DFT results

crystal	space group	functional	result
tetragonal Pd5AuBi4	I4	r²SCAN	field gradient Vzz (Bi) 22.4 ×10²¹ V/m²; field gradient's asymmetry (Bi) 0.89; quadrupole coupling size (Bi) 228 MHz; highest NQR line (Bi) 35.5 MHz
triclinic C5H5O3N	P-1	r2SCAN+rVV10	field gradient Vzz (N) 11.3 ×10²¹ V/m²; field gradient's asymmetry (N) 0.83; quadrupole coupling size (N) 5.58 MHz; highest NQR line (N) 5.34 MHz
orthorhombic Rh5AgZn6	Immm	r²SCAN	field gradient Vzz (Ag) -2.10 ×10²¹ V/m²; field gradient's asymmetry (Ag) 0.49
tetragonal ordered Zr2.5Ti0.5Ru2	P4/mmm	r²SCAN	field gradient Vzz (Ti) 4.34 ×10²¹ V/m²; field gradient's asymmetry (Ti) 0.00; quadrupole coupling size (Ti) 25.9 MHz; highest NQR line (Ti) 5.56 MHz
tetragonal Hf4VSn3	I4/mcm	r²SCAN	field gradient Vzz (Hf) -4.92 ×10²¹ V/m²; field gradient's asymmetry (Hf) 0.03; quadrupole coupling size (Hf) 401 MHz; highest NQR line (Hf) 85.9 MHz; field gradient Vzz (V) -3.55 ×10²¹ V/m²; field gradient's asymmetry (V) 0.00
orthorhombic BaSr7Cu2Co6O24	Amm2	r2SCAN+U	field gradient Vzz (Ba) -1.00 ×10²¹ V/m²; field gradient's asymmetry (Ba) 0.63; quadrupole coupling size (Ba) 5.68 MHz; highest NQR line (Ba) 3.02 MHz; field gradient Vzz (Cu) 2.52 ×10²¹ V/m²; field gradient's asymmetry (Cu) 0.05
orthorhombic Zr3SnC	Cmcm	r²SCAN	field gradient Vzz (Sn) 16.7 ×10²¹ V/m²; field gradient's asymmetry (Sn) 0.52; field gradient Vzz (C) 0.18 ×10²¹ V/m²; field gradient's asymmetry (C) 0.95
monoclinic Na3CrH7	Cm	r²SCAN	field gradient Vzz (Cr) 3.43 ×10²¹ V/m²; field gradient's asymmetry (Cr) 0.04; quadrupole coupling size (Cr) 12.4 MHz; highest NQR line (Cr) 6.22 MHz
Sc4MgC2S	P-6m2	r²SCAN	field gradient Vzz (S) 2.48 ×10²¹ V/m²; field gradient's asymmetry (S) 0.00; quadrupole coupling size (S) 4.16 MHz; highest NQR line (S) 2.08 MHz
monoclinic Sc2Co	C2/m	r²SCAN	field gradient Vzz (Co) -4.32 ×10²¹ V/m²; field gradient's asymmetry (Co) 0.17; quadrupole coupling size (Co) 43.9 MHz; highest NQR line (Co) 9.38 MHz
Rb7N12Se	R-3	r²SCAN	field gradient Vzz (Se) 2.81 ×10²¹ V/m²; field gradient's asymmetry (Se) 0.00
tetragonal TiFePd14	P4/mmm	r²SCAN	field gradient Vzz (Ti) -1.10 ×10²¹ V/m²; field gradient's asymmetry (Ti) 0.00; quadrupole coupling size (Ti) 6.56 MHz; highest NQR line (Ti) 1.40 MHz; field gradient Vzz (Fe) -2.32 ×10²¹ V/m²; field gradient's asymmetry (Fe) 0.00
tetragonal BaZn9Al2	I4_1/amd	r²SCAN	field gradient Vzz (Ba) 0.78 ×10²¹ V/m²; field gradient's asymmetry (Ba) 0.00; quadrupole coupling size (Ba) 4.47 MHz; highest NQR line (Ba) 2.24 MHz; field gradient Vzz (Al) 1.47 ×10²¹ V/m²; field gradient's asymmetry (Al) 0.74
tetragonal Hf2RhGa2	P4/mbm	r²SCAN	field gradient Vzz (Ga) 2.44 ×10²¹ V/m²; field gradient's asymmetry (Ga) 0.50; quadrupole coupling size (Ga) 10.1 MHz; highest NQR line (Ga) 5.26 MHz
Ni2FeO2(BO3) ludwigite	-	r2SCAN+U	field gradient Vzz (Fe) 5.43 ×10²¹ V/m²; field gradient's asymmetry (Fe) 0.77; field gradient Vzz (B) 2.71 ×10²¹ V/m²; field gradient's asymmetry (B) 0.08; quadrupole coupling size (B) 2.66 MHz; highest NQR line (B) 1.33 MHz
Ni2ZnSi	P4/mmm	r²SCAN	field gradient Vzz (Ni) -0.24 ×10²¹ V/m²; field gradient's asymmetry (Ni) 0.00; quadrupole coupling size (Ni) 0.960 MHz; highest NQR line (Ni) 0.480 MHz; field gradient Vzz (Zn) -0.35 ×10²¹ V/m²; field gradient's asymmetry (Zn) 0.00
orthorhombic ThNp2F11	Ibam	r2SCAN+U	field gradient Vzz (Th) 32.7 ×10²¹ V/m²; field gradient's asymmetry (Th) 0.19; quadrupole coupling size (Th) 2457 MHz; highest NQR line (Th) 732 MHz
monoclinic NiPtTe4	P2/m	r2SCAN+rVV10	field gradient Vzz (Ni) -1.00 ×10²¹ V/m²; field gradient's asymmetry (Ni) 0.54; quadrupole coupling size (Ni) 3.92 MHz; highest NQR line (Ni) 2.05 MHz
rhombohedral Ti2N	R-3m	r²SCAN	field gradient Vzz (Ti) -0.60 ×10²¹ V/m²; field gradient's asymmetry (Ti) 0.00; quadrupole coupling size (Ti) 3.56 MHz; highest NQR line (Ti) 0.762 MHz; field gradient Vzz (N) 0.56 ×10²¹ V/m²; field gradient's asymmetry (N) 0.00
tetragonal AgAl3As2Se2	P-4m2	r²SCAN	field gradient Vzz (Ag) -5.99 ×10²¹ V/m²; field gradient's asymmetry (Ag) 0.00; field gradient Vzz (As) 0.29 ×10²¹ V/m²; field gradient's asymmetry (As) 0.57; quadrupole coupling size (As) 2.15 MHz; highest NQR line (As) 1.13 MHz
triclinic CsCd2MnBr8	P-1	r2SCAN+U+rVV10	field gradient Vzz (Mn) -0.74 ×10²¹ V/m²; field gradient's asymmetry (Mn) 0.16; quadrupole coupling size (Mn) 5.89 MHz; highest NQR line (Mn) 1.76 MHz
Ca6Pd5In	Immm	r²SCAN	field gradient Vzz (In) -1.40 ×10²¹ V/m²; field gradient's asymmetry (In) 0.69; quadrupole coupling size (In) 26.0 MHz; highest NQR line (In) 4.17 MHz
cubic Sr2GaRuO6	Fm-3m	r²SCAN	field gradient Vzz (Sr) 0.076 ×10²¹ V/m²; field gradient's asymmetry (Sr) 0.00; quadrupole coupling size (Sr) 0.562 MHz; highest NQR line (Sr) 0.094 MHz; field gradient Vzz (Ga) -0.012 ×10²¹ V/m²; field gradient's asymmetry (Ga) 0.00
monoclinic La4Cu2In5	P2/m	r²SCAN	field gradient Vzz (Cu) 4.48 ×10²¹ V/m²; field gradient's asymmetry (Cu) 0.79; quadrupole coupling size (Cu) 23.8 MHz; highest NQR line (Cu) 13.1 MHz